{"formula": "HZO (HfZrO4)", "sg": "Pc, no. 7", "case": "hafnium-site platinum, spin-polarized, total moment 1 μB at charge state +1 and 0 μB at charge state 0", "xc": "DFT-HSE06", "transition level above valence band (+1/0) [eV]": 1.04, "transition level below conduction band (+1/0) [eV]": 4.58}
{"formula": "bixbyite indium oxide", "case": "native oxygen interstitial, spin-polarized, total moment 1 μB at charge state -1 and 0 μB at charge state -2", "xc": "HISS", "remark": "one charge is never the lowest (negative U); this method missed its lab check", "transition level above valence band (-1/-2) [eV]": 2.45, "transition level below conduction band (-1/-2) [eV]": 1.09}
{"formula": "V_Mo–Vac_S defect complex in free-standing monolayer 2H-MoS2", "xc": "dielectric-dependent range-separated hybrid r²SCAN", "remark": "such values missed their lab check", "transition level above valence band (+1/0) [eV]": 0.21, "transition level below conduction band (+1/0) [eV]": 2.54, "transition level relative to the vacuum level (+1/0) [eV]": -6.45, "transition level above valence band (0/-1) [eV]": 1.28, "transition level below conduction band (0/-1) [eV]": 1.47, "transition level relative to the vacuum level (0/-1) [eV]": -5.38}
{"formula": "wurtzite gallium nitride", "sg": "P63mc, no. 186", "case": "gallium-site chromium, spin-polarized, total moment 3 μB at charge state 0 and 4 μB at charge state -1", "xc": "DFT-r2SCAN", "remark": "one charge would lose its carrier to a band; this method missed its lab check", "transition level above valence band (0/-1) [eV]": 2.72, "transition level below conduction band (0/-1) [eV]": -0.35}
{"formula": "β-silicon carbide", "case": "complex of an interstitial hydrogen atom and an interstitial hydrogen atom, ground-state structure at each charge state q", "xc": "DD-r²SCAN", "remark": "the pair may not be bound; not checked against measurements", "transition level above valence band (+2/0) [eV]": 0.95, "pressure coefficient of the transition level's height above the valence band (+2/0) [meV/GPa]": 11, "pressure coefficient of the transition level's depth below the conduction band (+2/0) [meV/GPa]": -13}
{"formula": "ZnInGaO4", "sg": "R3m", "case": "Pt on Ga's site", "xc": "DD-RSH-CAM", "remark": "not converged with the cell's size; spin-orbit coupling matters here, and is left out; less sure for a partly filled d or f shell; the host's gap may be too wide", "transition level above valence band (+2/+1) [eV]": 0.83, "transition level below conduction band (+2/+1) [eV]": 3.64}
{"formula": "baddeleyite-type hafnium oxide", "case": "complex of hafnium-site aluminum and an interstitial hydrogen atom, total magnetic moment 1 μB for q = -1 and 0 μB for q = -2, metastable configuration at q = -1", "xc": "DD-r²SCAN", "remark": "one charge is never the lowest (negative U); it has rearranged away from the named sites", "transition level above valence band (-1/-2) [eV]": 3.26, "transition level below conduction band (-1/-2) [eV]": 3.32}
{"formula": "beta-Si3N4", "sg": "P63/m", "case": "interstitial H, net spin 1 μB at charge 0 and 0 μB at charge -1, in a metastable form at charge 0", "xc": "DFT-r2SCAN", "remark": "one charge is never the lowest (negative U); this method missed its lab check", "transition level above valence band (0/-1) [eV]": 1.36, "transition level below conduction band (0/-1) [eV]": 3.63}
{"formula": "beta-gallium oxide", "sg": "C2/m, no. 12", "case": "interstitial platinum atom", "xc": "G₀W₀@r²SCAN + r²SCAN relaxation energies", "remark": "a lower state may be missing; spin-orbit coupling matters here, and is left out; less sure for a partly filled d or f shell; an unsure finite-size correction; the host's gap may be too narrow; not converged with the cell's size; not checked against measurements", "transition level above valence band (+4/+2) [eV]": 1.79}
{"formula": "extra W atom at an in-layer interstitial site of free-standing ML 2H-WS2 at 2% compressive biaxial strain", "xc": "dielectric-dependent range-separated hybrid r²SCAN", "remark": "the same atoms are lower as another defect; such values missed their lab check", "transition level above valence band (+1/0) [eV]": 0.58, "transition level below conduction band (+1/0) [eV]": 2.54, "transition level relative to the vacuum level (+1/0) [eV]": -5.78, "transition level above valence band (0/-1) [eV]": 2.84, "transition level below conduction band (0/-1) [eV]": 0.28, "transition level relative to the vacuum level (0/-1) [eV]": -3.52}
{"formula": "tausonite (strontium titanate)", "case": "interstitial arsenic atom", "xc": "DFT-HSE06", "remark": "a lower state may be missing; an unsure finite-size correction; the host's gap is unsure; this method missed its lab check", "transition level above valence band (+5/+3) [eV]": 1.72, "transition level below conduction band (+5/+3) [eV]": 1.61}
{"formula": "m-zirconia", "case": "interstitial carbon atom", "xc": "G₀W₀@r²SCAN + r²SCAN relaxation energies", "remark": "a lower state may be missing; a charge may not be stable; the host's gap may be too narrow; not converged with the cell's size; not checked against measurements", "transition level above valence band (+2/+1) [eV]": 3.71, "transition level above valence band (+1/0) [eV]": 3.61}
{"formula": "Sn_Mo in free-standing monolayer 2H-MoTe2", "xc": "dielectric-dependent range-separated hybrid r²SCAN", "remark": "the defect holds the carrier little better than the perfect sheet does; a charge is only barely stable; such values missed their lab check", "transition level above valence band (-1/-2) [eV]": 1.77, "transition level below conduction band (-1/-2) [eV]": 0.14, "transition level relative to the vacuum level (-1/-2) [eV]": -3.63}
{"formula": "α-quartz silica", "sg": "P3221, no. 154", "case": "oxygen-site phosphorus, spin-polarized, total moment 1 μB at charge state 0 and 0 μB at charge state -1", "xc": "DD-r²SCAN", "transition level above valence band (0/-1) [eV]": 6.75, "transition level below conduction band (0/-1) [eV]": 3.83}
{"formula": "alpha-germanium", "case": "interstitial hydrogen atom, total magnetic moment 1 μB for q = 0 and 0 μB for q = -1, metastable configuration at q = 0", "xc": "DFT-HSE06", "remark": "one charge is never the lowest (negative U)", "transition level above valence band (0/-1) [eV]": 0.07, "transition level below conduction band (0/-1) [eV]": 0.72}
{"formula": "intralayer Fe interstitial in free-standing monolayer 2H-WSe2", "xc": "r²SCAN+rVV10", "remark": "the same atoms are lower as another defect; such values missed their lab check", "transition level above valence band (+2/+1) [eV]": -0.56, "transition level below conduction band (+2/+1) [eV]": 2.26, "transition level relative to the vacuum level (+2/+1) [eV]": -5.90, "transition level above valence band (+1/0) [eV]": 0.55, "transition level below conduction band (+1/0) [eV]": 1.15, "transition level relative to the vacuum level (+1/0) [eV]": -4.80}